{"compound": "ZrTiTe2", "space_group": "P-6m2", "method": "r²SCAN+rVV10", "energy of formation [eV/atom]": -0.9}
{"compound": "RuSi2", "space_group": "C2/m", "method": "r2SCAN", "volume [Å³/atom]": 14}